We ran rev-vdW-DF2 on Sn2PSe2 [R-3m] (-1.6% uniaxial strain along [11-20]) and found that its calculated VBM–CBM gap is 0.00 eV.
When Sc3Ni2Si4 [C2/m] is calculated with DFT (r2SCAN), the calculated VBM–CBM gap is 0.00 eV.
When Al3 O12 Sc3 W1 [R3] is calculated with MN12-SX, the calculated VBM–CBM gap is 5.30 eV.
We ran GW (G0W0@PBEsol) on C2H8ClNOGe [P-1] and found that its calculated VBM–CBM gap is 6.49 eV.
Experimentally, unstrained Ge2 In2 O7 (C2/m) has a band gap of 4.43 eV. When Ge2 In2 O7 [Fd-3m] (biaxially strained by +1.5% in the (111) plane) is calculated with hybrid DFT (HSE06), the calculated VBM–CBM gap is 3.03 eV.
When Br6 Tl2 W1 [Fm-3m] (under biaxial strain of -3% in the (111) plane, other dimensions fixed) is calculated with hybrid DFT (HSE06) (remark: doubtful: the cells may be in different spin or electronic states, so their differences needn't come from the stated change), the calculated VBM–CBM gap is 0.00 eV.
We ran hybrid DFT (HSE06) on Cr4Cu2CN [Pmm2] (+1.5% uniaxial strain along [001]) and found that its calculated VBM–CBM gap is 0.00 eV.
When Ag2 Mn1 S4 Sn1 (monoclinic) is measured, the band gap is 2.0 eV. When Ag2 Mn1 S4 Sn1 [I-4] is calculated with r2SCANh, the calculated VBM–CBM gap is 1.58 eV.